Simulation summary

With HSEsol, we obtain for the scandium aluminum carbide ScAl₃C₃ (P6₃/mmc, No. 194) (+0.75% biaxial strain in the (0001) plane) a calculated energy band gap of 0.6 eV.